DFT results

Calculations on HfMoCN (P$\bar{6}$, no. 174) with DFT-r2SCAN yield a mass density of 10.45 g/cm³, an avg. NN distance r$_{NN}$ of 2.087 angstrom, a unit cell dimension a of 5.310 angstrom, a cell length c of 5.867 angstrom and a mean distance between the Hf site and its first-shell neighbors of 2.234 angstrom. With DFT-r2SCAN, we obtain for titanium(II) telluride (TiTe) (I4$_{1}$md, no. 109) a mass density of 6.868 g/cm³, an avg. NN distance r$_{NN}$ of 2.792 angstrom, a unit cell dimension a of 3.654 angstrom, a cell length c of 12.71 angstrom and an average of the 6 shortest interatomic distances from the Ti site of 2.794 angstrom. With DFT-r2SCAN, we obtain for CdPtAgAu$_{5}$ (Immm, no. 71) a mass density of 16.74 g/cm³, an avg. NN distance r$_{NN}$ of 2.895 angstrom, a unit cell dimension a of 5.856 angstrom, a b lattice parameter of 5.866 angstrom, a cell length c of 8.086 angstrom and a mean Pt–neighbor distance (12 nearest neighbors) of 2.907 angstrom. Calculations on Co$_{4}$Ti$_{3}$Fe (Im$\bar{3}$m, no. 229) with DFT-r2SCAN yield a mass density of 7.037 g/cm³, an avg. NN distance r$_{NN}$ of 2.555 angstrom, a unit cell dimension a of 5.900 angstrom and an average of the 8 shortest interatomic distances from the Ti site of 2.555 angstrom. Calculations on BaPtCuGe2 (I-4m2) with DFT-r2SCAN yield a mass density of 8.325 g/cm³, an avg. NN distance r$_{NN}$ of 2.687 angstrom, a unit cell dimension a of 4.354 angstrom, a cell length c of 11.39 angstrom and an average of the 4 shortest interatomic distances from the Cu site of 2.485 angstrom. With DFT-r2SCAN, we obtain for Li$_{3}$BiS$_{4}$ (I$\bar{4}$2m, no. 121) a mass density of 3.311 g/cm³, a unit cell dimension a of 5.694 angstrom and a cell length c of 11.08 angstrom. Calculations on half-Heusler ZrCoAs (-2.4% equibiaxial strain in (001)) with DFT-r2SCAN yield a mass density of 7.895 g/cm³, an avg. NN distance r$_{NN}$ of 2.487 angstrom, a minimum first-shell distance around Zr of 2.487 angstrom, a largest Zr–ligand distance in the first coordination shell of 2.487 angstrom and a perpendicular strain ε$_{⊥}$ along the (001) normal of 1.693 %. Calculations on MgHgZn$_{2}$Se$_{4}$ (P3m1, no. 156) with DFT-r2SCAN yield a mass density of 5.521 g/cm³, an avg. NN distance r$_{NN}$ of 2.500 angstrom, a unit cell dimension a of 4.132 angstrom, a cell length c of 13.66 angstrom and an average of the 4 shortest interatomic distances from the Se site of 2.543 angstrom.